Simulation summary

| Crystal | System | Method | Remark | Stable charge across the gap of In0.5Ga0.5As [e] |
|---|---|---|---|---|
| regular arsenic-arsenic bond near the interface of Al2O3 with the arsenic-terminated (001) face of In0.5Ga0.5As | within In0.5Ga0.5As at 1.2 Å from interface 2, formed by Al2O3 and the lower In0.5Ga0.5As(001) surface terminated by arsenic | HISS | one site in one model; shallow levels aren't counted; a lower state of another sort isn't counted | 0.00 |